Relaxed structures from a DFT study of N on O's site next to Ti on Mg's site in MgO (Fm-3m)

They can include metastable forms, forms that only their symmetry keeps from distorting, and reference structures, such as a clean host or a free molecule. Many lattices were held, and may come from another functional. Learned potentials proposed many of the starting structures, and made any amorphous part.

A supercell with the defect (79 Mg, 1 N, 79 O and 1 Ti atoms, charge -1, net moment 2 μB), relaxed in HSE06:
160
Lattice="4.2038 8.4076 -8.4076 8.4076 8.4076 4.2038 8.4076 -8.4076 4.2038" pbc="T T T"
Mg 4.208 6.31 -6.31
O 6.305 6.271 -6.271
Mg 6.308 8.403 -6.341
O 8.441 8.408 -6.272
O 8.408 2.101 -4.207
Mg 10.499 2.099 -4.205
O 12.527 2.131 -4.199
Mg 4.203 4.202 -4.205
O 6.307 4.197 -4.198
Mg 8.406 4.207 -4.205
O 10.498 4.214 -4.204
O 4.199 6.302 -4.198
Mg 6.304 6.305 -4.205
O 8.41 6.304 -4.197
Mg 10.506 6.308 -4.204
O 12.608 6.312 -4.203
O 6.304 8.401 -4.194
Mg 8.405 8.409 -4.204
O 10.517 8.407 -4.194
Mg 12.61 8.408 -4.202
O 8.414 10.511 -4.191
Mg 10.507 10.509 -4.204
O 12.614 10.508 -4.201
O 10.503 12.605 -4.203
O 12.577 14.68 -4.204
O 2.109 2.128 -2.199
Mg 6.305 -0.001 -2.1
O 8.408 -0.001 -2.102
Mg 10.511 -0.001 -2.104
O 12.577 -0.003 -2.07
Mg 4.204 2.093 -2.104
O 6.319 2.103 -2.11
Mg 8.408 2.101 -2.102
O 10.496 2.103 -2.095
Mg 12.611 2.093 -2.1
O 4.205 4.207 -2.103
Mg 6.306 4.201 -2.101
O 8.408 4.204 -2.102
Mg 10.509 4.201 -2.103
O 12.61 4.207 -2.101
Mg 14.717 4.202 -2.095
O 16.818 4.208 -2.099
O 6.305 6.304 -2.102
Mg 8.408 6.305 -2.102
O 10.51 6.304 -2.102
Mg 12.613 6.304 -2.101
O 14.716 6.311 -2.098
Mg 6.305 8.405 -2.104
O 8.407 8.406 -2.102
Mg 10.511 8.404 -2.101
O 12.616 8.407 -2.103
Mg 14.715 8.408 -2.1
Mg 8.408 10.509 -2.102
O 10.512 10.509 -2.103
Mg 12.615 10.51 -2.102
O 14.717 10.509 -2.105
Mg 10.51 12.614 -2.104
O 12.609 12.606 -2.1
Mg 14.714 12.615 -2.102
O 16.817 12.606 -2.1
O 14.706 2.127 -2.006
Mg 6.305 -2.102 0
O 8.407 -2.103 0.001
Mg 10.509 -2.101 -0.003
Mg 0.034 -0.008 -0.004
N 2.102 -0.018 0
Mg 4.17 -0.008 0.004
O 6.314 -0.005 0.001
Mg 8.405 -0.002 0.001
O 10.499 0 0.007
Mg 12.612 -0.001 -0.002
Ti 2.102 2.066 0
O 4.288 2.131 -0.006
Mg 6.317 2.099 0
O 8.408 2.101 0.002
Mg 10.507 2.101 0
O 12.6 2.103 0.013
Mg 14.711 2.099 0.013
Mg 4.212 4.207 0.003
O 6.317 4.214 0
Mg 8.41 4.207 0.001
O 10.508 4.197 -0.007
Mg 12.611 4.202 0
O 14.714 4.214 0.012
Mg 16.814 4.2 0
Mg 6.31 6.308 0
O 8.406 6.304 -0.007
Mg 10.511 6.305 0
O 12.616 6.302 -0.007
Mg 14.714 6.307 0.003
O 16.816 6.304 -0.001
Mg 18.918 6.305 -0.001
Mg 8.41 8.409 0
O 10.511 8.401 -0.011
Mg 12.612 8.407 0.002
O 14.724 8.407 -0.008
Mg 16.818 8.405 -0.001
O 18.909 8.403 -0.002
Mg 10.512 10.507 -0.013
O 12.624 10.511 -0.014
Mg 14.716 10.508 0
Mg 6.304 -4.205 2.101
O 8.405 -4.2 2.099
Mg 10.507 -4.205 2.094
Mg 4.198 -2.098 2.097
O 6.311 -2.105 2.106
Mg 8.406 -2.102 2.102
O 10.507 -2.096 2.098
Mg 12.61 -2.104 2.101
Mg 6.303 0.001 2.102
O 8.408 0 2.106
Mg 10.507 0.001 2.1
O 12.607 0 2.102
Mg 4.193 2.096 2.095
O 6.316 2.104 2.11
Mg 8.406 2.103 2.105
O 10.506 2.101 2.104
Mg 12.609 2.103 2.102
O 14.711 2.101 2.103
Mg 6.307 4.202 2.102
O 8.406 4.198 2.099
Mg 10.51 4.207 2.101
O 12.614 4.198 2.1
Mg 14.713 4.207 2.104
O 16.815 4.204 2.102
O 6.301 6.303 2.097
Mg 8.413 6.31 2.106
O 10.511 6.271 2.067
Mg 12.607 6.31 2.106
O 14.721 6.304 2.1
Mg 16.815 6.305 2.102
O 18.91 6.304 2.103
O 8.374 8.408 2.067
Mg 10.507 8.404 2.137
O 12.646 8.404 2.069
Mg 8.399 -4.2 4.2
O 10.51 -4.142 4.204
Mg 10.509 -2.093 4.203
O 12.616 -2.096 4.202
O 10.509 0.001 4.203
Mg 12.613 0.001 4.201
O 14.706 0 4.194
Mg 10.509 2.106 4.203
O 12.609 2.101 4.201
Mg 14.716 2.101 4.203
O 16.809 2.104 4.191
Mg 8.408 4.207 4.204
O 10.51 4.201 4.204
Mg 12.611 4.207 4.203
O 14.72 4.197 4.202
Mg 16.817 4.2 4.203
O 18.916 4.214 4.191
Mg 10.51 6.342 4.203
O 12.646 6.272 4.203
Mg 12.613 -2.102 6.305
O 12.612 0 6.301
Mg 14.716 0.001 6.304
Mg 12.613 2.104 6.303
O 14.704 2.104 6.296
Mg 16.826 2.096 6.312
